Simulation summary

Task: estimate the r²SCAN, intrinsic part, bands filled at 300 K result for Sc2MgIr3 [P-3m1].
Answer: spin Hall conductivity (r2SCAN) -78 ħ/e S/cm and r2SCAN spin Hall conductivity with spin polarization parallel to the spin current 23 ħ/e S/cm

Q: What does r²SCAN, intrinsic part, bands filled at 300 K give for monoclinic TaNiOs [P2_1/m, no. 11]?
A: The spin Hall conductivity (r2SCAN) is 164 ħ/e S/cm and the r2SCAN spin Hall conductivity with spin polarization parallel to the spin current is 329 ħ/e S/cm.

Q: What does r²SCAN, intrinsic part, bands filled at 300 K give for hexagonal ordered Hf0.5Zr0.5N [P6_3/mmc, no. 194]?
A: The spin Hall conductivity (r2SCAN) is -11 ħ/e S/cm and the r2SCAN spin Hall conductivity with spin polarization parallel to the spin current is 22 ħ/e S/cm.

Q: What does r²SCAN, intrinsic part, bands filled at 300 K give for cubic BiPtSe [P2_13, no. 198]?
A: The spin Hall conductivity (r2SCAN) is 288 ħ/e S/cm.